{"formula": "amorphous HfO2 with 6.7 OH per nm²", "case": "surface Hf atom (bonded to 6 O, and to F of the adsorbate; 3.1 Å below the adsorbate-free surface's top heavy atom) beside intact adsorbed MoF6, coverage 0.84 per nm²", "xc": "r2SCAN ΔSCF on r2SCAN+rVV10 geometries", "remark": "its lab check passed, but had no case like this; one small patch, and a learned potential made the glass; partly dissociated, with a bond stretched by over 18%; a bond of the surface opens; less sure for a transition metal in a compound", "Hf 4f7/2 binding energy shift relative to the substrate peak [eV]": 0.71, "initial-state term of ΔEB(Hf 4f7/2) relative to the substrate line [eV]": 0.60, "final-state (screening) contribution to the Hf 4f7/2 binding energy shift from the substrate line [eV]": 0.11}
{"formula": "(101) surface of α-cristobalite SiO2 with a single-silanol density of 4.9 nm⁻²", "case": "Hf atom (in C6H18HfMgN3O; bonded to O and 3 N) of the adsorbed product of the step Mg-O-H* + Hf(NMe2)4 → Mg-O-Hf(NMe2)3* + HNMe2 (earlier: MgCp2 binds at O-H and loses Cp as CpH, then H2O replaces the grafted group's Cp with OH, releasing CpH), areal coverage of 0.61 per square nanometer", "xc": "HSE06 ΔSCF on r2SCAN+rVV10 geometries", "remark": "not checked against measurements; the product may have lower forms; less sure for a transition metal in a compound", "Hf 4f7/2 CLS (reference: Hf bonded to 4 N in gas-phase TDMAHf) [eV]": 0.71}